[hybrid DFT (HSE06)] Bi3InSe6 (R3m, rhombohedral): calculated min. direct gap = 0.97 eV